DFT results

- AgAlGeS4 (I-4), -1% uniaxial strain along [001]: PBEsol calculated energy band gap 2.0 eV
- blue gold (AuIn2): SCAN calculated energy band gap 0.0 eV [lab value: band gap = 0 eV (a metal, no gap)]
- HfMnPt2 (P4/mmm): WC calculated energy band gap 0.0 eV
- SrMnPb (P4/nmm): HISS (remark: not the ground state) calculated energy band gap 0.0 eV
- Hf4C3Se (Cmmm): HSE06 calculated energy band gap 0.0 eV
- C4H5N3Se (P-1): HSE06+D3(BJ) calculated energy band gap 4.7 eV
- Ba3ZnP2O (P4/mmm), at 3 GPa: HLE17 calculated energy band gap 1.3 eV
- B2 VRu (Pm-3m), -1.2% uniaxial strain along [111]: mBEEF calculated energy band gap 0.0 eV [lab value: unstrained VRu (CsCl type, Pm-3m): band gap = 0 eV (a metal, no gap)]
- Al3Mo5 (Imm2): PBEsol calculated energy band gap 0.0 eV
- In2GaBSb4 (I-42m): r2SCAN+SOC calculated energy band gap 0.0 eV
- AgSnTlS3 (Cmcm): MS2 calculated energy band gap 0.5 eV
- InAl3As3P (Amm2), +1.5% shear strain between [100] and [001]: PBEsol calculated energy band gap 1.0 eV